DFT results

compound & theory & remark & bond dissociation energy (BDE) at 0 K [eV] \\
\hline
the gas-phase dissociation Zr(NCO)(OMe)3 → Zr(NCO)(OMe)2 + OCH3 & PBE0-D3(BJ)//ωB97X-D3(BJ) & not checked against measurements & 4.72 \\